gaseous NbCl5(SMe2)⁻, doublet, anion of: pentachloro(dimethyl sulfide)niobium by ωB97X-D3(BJ) → Hirshfeld charge of the niobium atom 0.52 e, least positive chlorine partial atomic charge (Hirshfeld) -0.35 e, maximum Hirshfeld partial charge among the Cl atoms -0.28 e, net Hirshfeld charge on the coordinated SMe₂ 0.07 e, unpaired spin population on niobium from Hirshfeld analysis 0.79, minimum Hirshfeld spin population on any Cl atom 0.00